DFT results

* Ir3Co3Cr2 (space group Amm2): r²SCAN sizes of spin moments (with spin-orbit coupling, Cr) 2.59 μB, sizes of spin moments (with spin-orbit coupling, Co) 1.90 μB, sizes of spin moments (with spin-orbit coupling, Ir) 0.51 μB, net spin moment (with spin-orbit coupling) 1.42 μB per formula unit
* Ba2FeSbO6 (space group Fm-3m): r2SCAN+U sizes of spin moments (with spin-orbit coupling, Fe) 4.02 μB
* Nb2NiTe2O10 (space group P-1): r2SCAN+U sizes of spin moments (with spin-orbit coupling, Ni) 1.72 μB
* Rh3PuB2 (space group P6/mmm): r²SCAN sizes of spin moments (with spin-orbit coupling, Pu) 4.74 μB